First-principles data

| Formula | Symmetry | System | Functional | Result |
|---|---|---|---|---|
| gallium monosulfide | R-3m | -3% uniaxial strain along [11-20], other dimensions held | rev-vdW-DF2 | energy relative to the unstrained cell 7.051 meV/atom; uniaxial stress, positive in tension -3.491 GPa |
| HfZrTiS6 | P3m1 | +0.75% uniaxial strain along [11-20] | rVV10 | energy relative to the unstrained cell 0.322 meV/atom; uniaxial stress, positive in tension 0.920 GPa |
| InAlP2 | I-42d | -1.5% biaxial strain in the (001) plane | rVV10 | energy relative to the unstrained cell 3.508 meV/atom; mean in-plane stress, positive in tension -1.617 GPa |
| rock-salt lead monoselenide | Fm-3m | +1.5% shear strain between [110] and [001] | DFT (LDA) | energy relative to the unstrained cell 0.180 meV/atom; shear stress 0.192 GPa |
| AuAlS2 | P2/c | +1.5% uniaxial strain along [001] | DFT (r2SCAN) | energy relative to the unstrained cell 1.560 meV/atom; uniaxial stress, positive in tension 1.750 GPa |
| Cd3Hg2Se5 | R3m | +0.5% biaxial strain in the (10-10) plane | Stillinger-Weber (force field) | energy relative to the unstrained cell 0.417 meV/atom; mean in-plane stress, positive in tension 0.474 GPa |
| Rb2KTlI4 | P2/m | +2.4% uniaxial strain along [100] | rev-vdW-DF2 | energy relative to the unstrained cell 0.795 meV/atom; uniaxial stress, positive in tension 0.232 GPa |
| rutile germanium(IV) oxide | P42/mnm | +2% biaxial strain in the (110) plane, other dimensions held | rigid-ion Morse (force field) | energy relative to the unstrained cell 15.95 meV/atom; mean in-plane stress, positive in tension 12.94 GPa |
| 1T-stannic selenide | - | +4.5% uniaxial strain along [11-20] | rVV10 | energy relative to the unstrained cell 10.82 meV/atom; uniaxial stress, positive in tension 2.595 GPa |
| chalcopyrite CuBS2 | - | +0.5% uniaxial strain along [110] | DFT (PBEsol) | energy relative to the unstrained cell 0.204 meV/atom; uniaxial stress, positive in tension 0.948 GPa |
| Cd3ZnS3Te | P3m1 | +1.5% biaxial strain in the (0001) plane | Stillinger-Weber (force field) | energy relative to the unstrained cell 4.553 meV/atom; mean in-plane stress, positive in tension 1.815 GPa |
| GaAl2P2Sb | I-4m2 | -1.2% uniaxial strain along [001] | rSCAN | energy relative to the unstrained cell 0.871 meV/atom; uniaxial stress, positive in tension -0.994 GPa |
| ScGaN2 | Cm | -2% uniaxial strain along [010] | DFT (r2SCAN) | energy relative to the unstrained cell 3.227 meV/atom; uniaxial stress, positive in tension -4.201 GPa |
| silver orthothiophosphate | P-43m | +1.5% biaxial strain in the (111) plane | DFT (LDA) | energy relative to the unstrained cell 2.614 meV/atom; mean in-plane stress, positive in tension 1.417 GPa |
| NbRh | P4/mmm | +3.6% shear strain between [100] and [001] | CHGNet 0.3.0 (machine-learned potential) | energy relative to the unstrained cell 3.042 meV/atom; shear stress 1.880 GPa |
| SnGeSi6 | Pm | +0.75% shear strain between [100] and [001] | GFN1-xTB (tight binding) | energy relative to the unstrained cell 0.115 meV/atom; shear stress 0.214 GPa |
| hcp titanium | - | +5.4% shear strain between [0001] and [11-20] | MEAM (force field) | energy relative to the unstrained cell 6.962 meV/atom; shear stress 2.495 GPa |
| AlB2N3 | Imm2 | -1.5% uniaxial strain along [010], other dimensions held | DFT (PBEsol) | energy relative to the unstrained cell 3.585 meV/atom; uniaxial stress, positive in tension -10.52 GPa |
| MgZn2Se3 | I-4m2 | -3% biaxial strain in the (001) plane, other dimensions held | WC | energy relative to the unstrained cell 19.75 meV/atom; mean in-plane stress, positive in tension -4.353 GPa |
| Ba4CaSe5 | R-3m | +3.38% shear strain between [0001] and [1-100] | DFT (r2SCAN) | energy relative to the unstrained cell 3.991 meV/atom; shear stress 1.109 GPa |
| AuAgCl6 | R-3 | -1.5% biaxial strain in the (0001) plane, other dimensions held | PBEsol+D3(BJ)-ATM | energy relative to the unstrained cell 1.822 meV/atom; mean in-plane stress, positive in tension -0.935 GPa |
| 3R-molybdenum(IV) selenide | R3m | +1% uniaxial strain along [1-100] | optB86b-vdW | energy relative to the unstrained cell 0.959 meV/atom; uniaxial stress, positive in tension 1.580 GPa |
| rock-salt cadmium monosulfide | - | +1.5% uniaxial strain along [001] | mBEEF | energy relative to the unstrained cell 0.906 meV/atom; uniaxial stress, positive in tension 1.189 GPa |
| magnesium metasilicate post-perovskite | - | +2% uniaxial strain along [010], other dimensions held | r²SCAN+D4 | energy relative to the unstrained cell 4.358 meV/atom; uniaxial stress, positive in tension 8.543 GPa |